According to DFT-PBEsol, La on Hf's site in a stack of amorphous HfO2 between TiN(001) electrodes (2.5 Å from the electrode's outer plane at interface 1, at a site bonded to 1 N + 5 O, 8.6×10¹³ per cm²) (remark: one site in one model; includes a wider rearrangement of the stack; another form of the defect shifts it differently; only its sign was checked against measurements) has a change in electron barrier height, ΔΦ<sub>B</sub>,n (positive = higher EWF) of 0.35 eV.